compound  space group  system  method  remark  result
ZrPtS4  No. 10  uniaxially strained by +1.2% along [010]  MACE-MPA-0+D3(BJ) (machine-learned potential)  -  energy relative to the unstrained cell 1.263 meV/atom; uniaxial stress, positive in tension 1.676 GPa
GeSi5N8  R-3m  +1.6% biaxial strain in the (0001) plane  SevenNet-0+D3(BJ) (machine-learned potential)  -  energy relative to the unstrained cell 10.67 meV/atom; mean in-plane stress, positive in tension 11.93 GPa
Ti3CN2  No. 164  +1% isotropic strain within the (11-20) plane  DFT-PBE  -  energy relative to the unstrained cell 3.404 meV/atom; mean in-plane stress, positive in tension 5.505 GPa
Co3Sn2  R-3m  +4.5% biaxial strain in the (0001) plane, other dimensions held  DFT-PBE  doubtful  energy relative to the unstrained cell 44.94 meV/atom; mean in-plane stress, positive in tension 8.943 GPa
SnO  -  sheet, -0.8% biaxial strain in its plane  MACE-MPA-0 (machine-learned potential)  -  energy relative to the unstrained cell 0.408 meV/atom; mean in-plane stress, positive in tension -0.232 N/m
Ti2AgIn  No. 99  +2% [100] uniaxial strain, lateral dimensions fixed  PET-OMat-S (machine-learned potential)  -  energy relative to the unstrained cell 2.430 meV/atom; uniaxial stress, positive in tension 2.057 GPa
anatase HfO2  -  -1% isotropic strain within the (001) plane  PET-OMAD-S (machine-learned potential)  -  energy relative to the unstrained cell 2.343 meV/atom; mean in-plane stress, positive in tension -2.713 GPa
B2 NiAl  -  uniaxially strained by +3.6% along [001]  MACE-MPA-0 (machine-learned potential)  -  energy relative to the unstrained cell 3.458 meV/atom; uniaxial stress, positive in tension 2.333 GPa
HfZr3N4  P4/mmm  +2.4% biaxial strain in the (001) plane  DFT (LDA)  doubtful: it includes the strain energy of another functional's geometry  energy relative to the unstrained cell 53.78 meV/atom
In2SeS  No. 6  uniaxially strained by -3% along [100]  PBE+D3(BJ)  -  energy relative to the unstrained cell 4.544 meV/atom; uniaxial stress, positive in tension -1.708 GPa
In3Al4P3As4  No. 160  uniaxially strained by +1.6% along [0001]  PET-OMat-S (machine-learned potential)  -  energy relative to the unstrained cell 2.224 meV/atom; uniaxial stress, positive in tension 1.783 GPa
InGaSb2  No. 156  -1.2% isotropic strain within the (10-10) plane  DFT-PBEsol  -  energy relative to the unstrained cell 2.822 meV/atom; mean in-plane stress, positive in tension -1.169 GPa
wurtzite SiGe  P63mc  +1% uniaxial strain along [1-100]  DFT (r2SCAN)  -  energy relative to the unstrained cell 1.096 meV/atom; uniaxial stress, positive in tension 1.646 GPa
Hf2SSe3  P3m1  +1.2% uniaxial strain along [11-20]  PET-OMat-S+D3(BJ) (machine-learned potential)  -  energy relative to the unstrained cell 1.254 meV/atom; uniaxial stress, positive in tension 1.373 GPa
Ni3Au  Imm2  +1.5% biaxial strain in the (010) plane  MACE-MPA-0 (machine-learned potential)  -  energy relative to the unstrained cell 5.495 meV/atom; mean in-plane stress, positive in tension 4.403 GPa
HfSnO4  No. 65  +0.5% isotropic strain within the (001) plane  DFT-PBEsol  -  energy relative to the unstrained cell 0.572 meV/atom; mean in-plane stress, positive in tension 1.705 GPa
Ruddlesden-Popper Sr3Mo2O7  -  -1% isotropic strain within the (001) plane  RPBE  doubtful  energy relative to the unstrained cell 2.616 meV/atom
TiSiO4  Cmmm  -1.5% biaxial strain in the (001) plane  PET-MAD-S 1.6 (machine-learned potential)  -  energy relative to the unstrained cell 5.915 meV/atom; mean in-plane stress, positive in tension -7.228 GPa
AuBr  No. 138  +0.8% isotropic strain within the (001) plane  SevenNet-0+D3(BJ) (machine-learned potential)  -  energy relative to the unstrained cell 0.360 meV/atom; mean in-plane stress, positive in tension 0.255 GPa
FeSi-type RuGe  -  +3% isotropic strain within the (001) plane  PET-OMat-S (machine-learned potential)  -  energy relative to the unstrained cell 16.16 meV/atom; mean in-plane stress, positive in tension 6.006 GPa
SnGeS3Se  No. 1  +3% isotropic strain within the (001) plane  DFT-PBEsol  -  energy relative to the unstrained cell 1.077 meV/atom; mean in-plane stress, positive in tension 0.247 GPa
Ge2Sb2Se2Te3  Cm  +1.5% biaxial strain in the (100) plane  SevenNet-l3i5 (machine-learned potential)  -  energy relative to the unstrained cell 3.135 meV/atom; mean in-plane stress, positive in tension 1.079 GPa
Sc2TeSe  P3m1  -0.8% biaxial strain in the (0001) plane  PBE+D3(BJ)  -  energy relative to the unstrained cell 0.966 meV/atom; mean in-plane stress, positive in tension -0.766 GPa
ScAlO3  No. 161  uniaxially strained by +3.6% along [11-20]  MACE-MPA-0 (machine-learned potential)  -  energy relative to the unstrained cell 11.31 meV/atom; uniaxial stress, positive in tension 10.13 GPa